Computed values

Within ωB97M-V//ωB97X-D3(BJ), the gas-phase dissociation AlMe2(OEt)⁺ → AlMe(OEt)⁺ + CH3 (remark: not checked against measurements) is found to have a dissociation energy at 0 K of 0.82 eV.
the gas-phase dissociation C2H3F⁺ → C2H3⁺ + F (parent molecule: fluoroethylene) was studied in ωB97M-V//ωB97X-D3(BJ) (remark: not checked against measurements), where its dissociation energy at 0 K equals 3.72 eV.
the gas-phase dissociation SnCl2(OMe)⁻ → SnCl2 + OCH3⁻ was studied in ωB97M-V//ωB97X-D3(BJ) (remark: not checked against measurements), where its dissociation energy at 0 K equals 3.63 eV.
Within ωB97M-V//ωB97X-D3(BJ), the gas-phase dissociation Si(NEt2)(OMe)2⁻ → Si(NEt2)(OMe) + OCH3⁻ (remark: not checked against measurements) is found to have a dissociation energy at 0 K of 2.55 eV.
the gas-phase dissociation BEtCl⁺ → BCl + C2H5⁺ was studied in ωB97M-V//ωB97X-D3(BJ) (remark: not checked against measurements), where its dissociation energy at 0 K equals 4.10 eV.
the gas-phase dissociation V(O)Me⁻ → VMe⁻ + O was studied in ωB97M-V//ωB97X-D3(BJ) (remark: not checked against measurements; unsure, as CCSD(T) disagrees), where its dissociation energy at 0 K equals 6.76 eV.
the gas-phase dissociation SiCl(OMe)⁻ → Si(OMe)⁻ + Cl was studied in ωB97M-V//ωB97X-D3(BJ) (remark: not checked against measurements), where its dissociation energy at 0 K equals 4.71 eV.
the gas-phase fragmentation [NbBr5]⁺ (rearranged structure) → Br⁺ + NbBr4 was studied in ωB97M-V//ωB97X-D3(BJ) (remark: not checked against measurements; far from the other functionals), where its dissociation energy at 0 K equals 4.38 eV.